{"compound": "CoRh2Se4", "space_group": "Fd-3m", "method": "r2SCAN meta-GGA", "density [g/cm³]": 7.465, "mean distance to the nearest neighbour [Å]": 2.317, "lattice constant a [Å]": 10.11, "mean distance from Se to its 4 nearest neighbours [Å]": 2.433}
{"compound": "VInGa₃", "space_group": "No. 166", "method": "r2SCAN meta-GGA", "density [g/cm³]": 6.067, "mean distance to the nearest neighbour [Å]": 2.547, "lattice constant a [Å]": 8.109, "lattice constant c [Å]": 5.405, "mean distance from Ga to its 2 nearest neighbours [Å]": 2.508, "mean distance from In to its 2 nearest neighbours [Å]": 2.703}
{"compound": "Zr₈OsRu", "space_group": "No. 2", "method": "r2SCAN meta-GGA", "density [g/cm³]": 8.164, "mean distance to the nearest neighbour [Å]": 2.824, "lattice constant a [Å]": 5.840, "lattice constant b [Å]": 5.840, "lattice constant c [Å]": 6.622, "mean distance from Ru to its 8 nearest neighbours [Å]": 2.826}
{"compound": "Hf5TaAg2", "space_group": "P-4m2", "method": "r2SCAN meta-GGA", "density [g/cm³]": 13.43, "mean distance to the nearest neighbour [Å]": 2.772, "lattice constant a [Å]": 5.433, "lattice constant c [Å]": 5.401, "mean distance from Ta to its 14 nearest neighbours [Å]": 3.143, "mean distance from Hf to its 14 nearest neighbours [Å]": 3.153}
{"compound": "Mg6CoNiAu4", "space_group": "I4/mmm", "method": "r2SCAN meta-GGA", "remark": "doubtful: the cells may be in different spin or electronic states, so their differences needn't come from the stated change", "density [g/cm³]": 8.902, "mean distance to the nearest neighbour [Å]": 2.751, "mean distance from Co to its 8 nearest neighbours [Å]": 2.701}
{"compound": "ZrSn2TiTe8", "space_group": "C2/m", "method": "r2SCAN+D3(BJ)", "density [g/cm³]": 6.154, "mean distance to the nearest neighbour [Å]": 2.845, "lattice constant a [Å]": 14.15, "lattice constant b [Å]": 7.874, "lattice constant c [Å]": 8.090, "β of the conventional cell [°]": 123.2}
{"compound": "Cs₂KInF₄", "space_group": "No. 8", "method": "r2SCAN meta-GGA", "density [g/cm³]": 4.133, "mean distance to the nearest neighbour [Å]": 2.538, "lattice constant a [Å]": 8.141, "lattice constant b [Å]": 8.570, "lattice constant c [Å]": 5.710, "β of the conventional cell [°]": 90.17}
{"compound": "Pb₂Sn₂S₂TeSe", "space_group": "No. 12", "method": "r2SCAN meta-GGA", "remark": "doubtful: the cells may differ in a second way, such as a distortion that only some of them made, so their differences needn't come from the stated change", "density [g/cm³]": 6.662, "mean distance to the nearest neighbour [Å]": 2.870, "mean distance from Se to its 6 nearest neighbours [Å]": 3.080, "mean distance from Te to its 6 nearest neighbours [Å]": 3.190}
{"compound": "As₉Se₂S₄", "space_group": "No. 2", "method": "rev-vdW-DF2", "density [g/cm³]": 5.054, "mean distance to the nearest neighbour [Å]": 2.538, "lattice constant a [Å]": 6.396, "lattice constant b [Å]": 6.414, "lattice constant c [Å]": 9.267, "mean distance from Se to its 3 nearest neighbours [Å]": 2.720}
{"compound": "Sr₂TiSnO₆", "space_group": "No. 225", "method": "r2SCAN meta-GGA", "density [g/cm³]": 5.718, "mean distance to the nearest neighbour [Å]": 2.135, "lattice constant a [Å]": 7.982, "mean distance from Sr to its 12 nearest neighbours [Å]": 2.822}
{"compound": "Rh₂Cu₅NiPd₄", "space_group": "No. 107", "method": "DFT (PBEsol)", "density [g/cm³]": 10.89, "mean distance to the nearest neighbour [Å]": 2.588, "lattice constant a [Å]": 3.786, "lattice constant c [Å]": 21.45, "mean distance from Ni to its 12 nearest neighbours [Å]": 2.615, "mean distance from Cu to its 12 nearest neighbours [Å]": 2.631}
{"compound": "Hf₃ZrV₄C₆N₂", "space_group": "No. 6", "method": "r2SCAN meta-GGA", "density [g/cm³]": 9.129, "mean distance to the nearest neighbour [Å]": 2.168, "lattice constant a [Å]": 5.450, "lattice constant b [Å]": 3.143, "lattice constant c [Å]": 10.05, "β of the conventional cell [°]": 100.4}
{"compound": "Rb₄K₄Ag₄As₃P", "space_group": "No. 8", "method": "HSE06 hybrid DFT", "density [g/cm³]": 3.888, "mean distance to the nearest neighbour [Å]": 2.986, "lattice constant a [Å]": 12.79, "lattice constant b [Å]": 12.31, "lattice constant c [Å]": 7.987, "β of the conventional cell [°]": 126.4}
{"compound": "W₄SeS₇", "space_group": "No. 8", "method": "r2SCAN+D3(BJ)", "density [g/cm³]": 7.857, "mean distance to the nearest neighbour [Å]": 2.414, "lattice constant a [Å]": 25.61, "lattice constant b [Å]": 3.185, "lattice constant c [Å]": 5.513, "β of the conventional cell [°]": 102.4}
{"compound": "MgPdAuZn₅", "space_group": "No. 12", "method": "r2SCAN meta-GGA", "density [g/cm³]": 8.784, "mean distance to the nearest neighbour [Å]": 2.625, "lattice constant a [Å]": 10.37, "lattice constant b [Å]": 8.529, "lattice constant c [Å]": 5.835, "β of the conventional cell [°]": 106.4}
{"compound": "ZnCoTe₂O₆", "space_group": "No. 14", "method": "HSE06 hybrid DFT", "density [g/cm³]": 6.476, "mean distance to the nearest neighbour [Å]": 1.939, "lattice constant a [Å]": 5.374, "lattice constant b [Å]": 6.011, "lattice constant c [Å]": 9.252, "β of the conventional cell [°]": 125.3}